Computed values

crystal	space group	system	method	remark	result
Ca2 In3 Pd2	-	(110)-oriented slab, ~8 Å thick, indexed on the ordered crystal's axes, outermost Ca replaced by Sr	r²SCAN	-	density of states within about 0.2 eV of the Fermi level 0.464 states/eV per atom
Co1 Sb2 Sm1	P4/nmm, #129	-	PBEsol	-	density of states within about 0.2 eV of the Fermi level 2.611 states/eV per atom; spin polarisation near the Fermi level 80.78 %; largest spin moment on one atom 5.548 μB
indium bismuthide	I4/m, #87	(110) surface, 8.5 Å slab	GAM	doubtful	density of states within about 0.2 eV of the Fermi level 0.639 states/eV per atom
Mg1 Ni1 Sc1	Cmcm, #63	(001) surface, 5.7 Å slab	mBEEF	-	density of states within about 0.2 eV of the Fermi level 0.752 states/eV per atom
Ca2 Ga2 Sr1 Zn2	R-3m, #166	(11-20) surface, 6.7 Å slab	r²SCAN	-	density of states within about 0.2 eV of the Fermi level 0.792 states/eV per atom
C1 Hf1 N1 Ti1	P4/mmm, #123	(110) surface, 4.4 Å slab	r²SCAN	-	density of states within about 0.2 eV of the Fermi level 0.310 states/eV per atom
MoCr	Cmmm	(010) surface, 6.4 Å film	PBEsol+SOC	doubtful	density of states within about 0.2 eV of the Fermi level 1.124 states/eV per atom; largest spin moment on one atom 1.113 μB; largest orbital moment on one atom, in size 0.016 μB
CsCo2S2	I4/mmm	-	BLYP	-	density of states within about 0.2 eV of the Fermi level 0.974 states/eV per atom; spin polarisation near the Fermi level -18.88 %; largest spin moment on one atom 1.676 μB
Al3 Co1 Ni1 Rh1	P3m1, #156	(11-20) surface, 4.1 Å slab	optB88-vdW	-	density of states within about 0.2 eV of the Fermi level 0.686 states/eV per atom; largest spin moment on one atom 0.000 μB
Al2 Fe3	Fdd2, #43	(100) surface, 6.4 Å slab	HISS	doubtful: the cells may differ in a second way, such as a distortion that only some of them made, so their differences needn't come from the stated change	density of states within about 0.2 eV of the Fermi level 0.186 states/eV per atom; spin polarisation near the Fermi level 24.48 %; largest spin moment on one atom 3.182 μB
Y3AlSe2	Immm	(001) surface, 6.3 Å film	BLYP	doubtful: the average over energy may be far from the value at the Fermi level itself, and can even change the other way	density of states within about 0.2 eV of the Fermi level 0.509 states/eV per atom
PrFe2Si2	I4/mmm	(101) surface, 3.6 Å film	PBEsol+SOC	-	density of states within about 0.2 eV of the Fermi level 1.370 states/eV per atom; largest spin moment on one atom 0.713 μB; largest orbital moment on one atom, in size 0.179 μB